DFT results

DFT (PBEsol) run on AlGa2N3 [Cm], +4.5% biaxial strain in the (100) plane, other dimensions held finished: hole effective mass (harmonic mean over directions) = 0.444 m_0, E_strained − E_unstrained = 57.56 meV per atom, mean in-plane normal stress in the tension-positive convention = 17.01 GPa
DFT (PBE) run on cubic perovskite NbBaO3, -3% biaxial strain in the (001) plane, other dimensions held finished: calculated energy band gap = 0.00 eV